First-principles data

[PET-OMat-S (machine-learned potential)] CuBr, sheet, on the lattice of CuI: lowest optical phonon at the zone centre (negative if imaginary) = -34.37 cm⁻¹
[PBE0] InCd₂ScO₅ [No. 194]: calculated smallest direct gap = 3.038 eV